1. Lu3CuO5 in Pm: r²SCAN volume 14.3 Å³/atom
2. trigonal Fe2Zn2C in P-3m1: r²SCAN volume 11.2 Å³/atom
3. trigonal BePtSe3 in P3m1: r2SCAN+rVV10 volume 19.7 Å³/atom
4. YPtGe in Pnma: r²SCAN magnetic moment 0.00 μB/atom
5. tetragonal ScV2Pd4Sb4 in I-42m: r²SCAN density 7.45 g/cm³, energy above competing phases 114 meV/atom, cohesive energy 4.11 eV/atom, states at Fermi level 0.45 per eV per atom
6. cubic CoPd7Be8 in Pm-3m: r²SCAN (remark: the magnetic order is undecided) largest atomic moment 0.58 μB, magnetisation 0.02 T, size of the spin polarisation at Fermi level 18 %, lead of parallel spins over the best other order 3 meV per magnetic atom
7. rhombohedral CoTcO3 in R-3, (0001)-oriented surface: r²SCAN ionization potential 4.56 eV
8. CrWO2Cl4 in C2/m: r2SCAN+U+rVV10 (remark: the magnetic order is undecided) magnetic moment 0.50 μB/atom
9. Mo5Si2 in Pmm2: r²SCAN magnetic moment 0.00 μB/atom
10. rhombohedral Zn7FeScO10 in R3m: LDA+U twist of the spin spiral, by the generalised Bloch theorem 368 ° per nm
11. cubic ScNi2 in Fd-3m, (100)-oriented surface, without spin polarization: r²SCAN surface energy 2.04 J/m2
12. hexagonal BaTi3Ga5 in P63/mmc: r²SCAN volume 20.9 Å³/atom
13. monoclinic Ni3Pd11Sb2 in C2/m: r²SCAN volume 14.8 Å³/atom
14. β-Ge3N4 in P63/m: r²SCAN shear modulus 88 GPa, Young's modulus 230 GPa [measured: Ge3N4 (γ, spinel, Fd-3m): shear modulus 141 GPa (nanoindentation)]
15. monoclinic Au2RuO6 in P21/m: r²SCAN formation energy -0.41 eV/atom
16. monoclinic SrCoMoN3 in C2/m: r²SCAN magnetic moment 0.00 μB/atom